Computed values

When the (001) surface of SrPt2S4 in P21/m (ending in half a plane of Sr2S2 over S) is calculated with DFT-r2SCAN, the surface relaxation Δz of the outer Sr atoms (relative to the slab center, outward positive) is -0.39 Å and the surface relaxation Δz of the outer S atoms (relative to the slab center, outward positive) is 0.07 Å. When the (100) orthorhombic HfWSi surface in Pnma (Si termination above W) is calculated with DFT-r2SCAN, the surface relaxation Δz of the outer Si atoms (relative to the slab center, outward positive) is -0.03 Å. When the (110) surface of Y3ZrN4 in Cmmm (ending in half a plane of Y over 2 N) is calculated with DFT-r2SCAN, the surface relaxation Δz of the outer Y atoms (relative to the slab center, outward positive) is -0.18 Å. When the (101) surface of K2NaMnO4 in Fddd (ending in K over Na) is calculated with r²SCAN+U, the surface relaxation Δz of the outer K atoms (relative to the slab center, outward positive) is -0.51 Å. We ran DFT-r2SCAN on the (010) surface of Na2Mg2FeH8 in Pbam (ending in H over NaH) and found that its surface relaxation Δz of the outer H atoms (relative to the slab center, outward positive) is 0.00 Å. We ran DFT-r2SCAN on the (101̄4) rhombohedral ordered Mg₀.₅Zn₀.₅O surface in R3̄m (MgZnO₂ termination above MgZnO₂) and found that its surface relaxation Δz of the outer O atoms (relative to the slab center, outward positive) is 0.02 Å, its surface relaxation Δz of the outer Zn atoms (relative to the slab center, outward positive) is -0.03 Å and its surface relaxation Δz of the outer Mg atoms (relative to the slab center, outward positive) is -0.03 Å. When the (001) tetragonal BaRh₂Ge₂ surface in I4/mmm (a half layer of Ba termination above Ge) is calculated with DFT-r2SCAN, the surface relaxation Δz of the outer Ba atoms (relative to the slab center, outward positive) is -0.34 Å. When the (101) monoclinic Sb₄As₂Se₃ surface in C2/m (Sb₄As₂Se₃ termination above Sb₄As₂Se₃) is calculated with r²SCAN+rVV10, the surface relaxation Δz of the outer As atoms (relative to the slab center, outward positive) is -0.17 Å. We ran DFT-r2SCAN on the (100) tetragonal Zr₆Pb₂O surface in P4/mnc (Zr termination above a half layer of Zr and Zr₂Pb₂O) and found that its surface relaxation Δz of the outer Zr atoms (relative to the slab center, outward positive) is -0.26 Å. We ran DFT-r2SCAN on the (101̄) monoclinic Mg₅ZnO₆ surface in C2/m (Mg₅ZnO₆ termination above Mg₅ZnO₆) and found that its surface relaxation Δz of the outer O atoms (relative to the slab center, outward positive) is 0.02 Å, its surface relaxation Δz of the outer Mg atoms (relative to the slab center, outward positive) is -0.03 Å and its surface relaxation Δz of the outer Zn atoms (relative to the slab center, outward positive) is -0.02 Å. We ran DFT-r2SCAN on the (010) surface of AgScCr2O8·2H2O in P-1 (ending in H over half a plane of O2H2 and O) and found that its surface relaxation Δz of the outer H atoms (relative to the slab center, outward positive) is -0.13 Å. When the (100) triclinic Ca₂MgAl₂Si₃O₁₂ surface in P1̄ (2 O (out of Si₂O₄) termination above Si₂O₂ (out of Si₂O₄) and O) is calculated with DFT-r2SCAN, the surface relaxation Δz of the outer O atoms (relative to the slab center, outward positive) is -0.39 Å.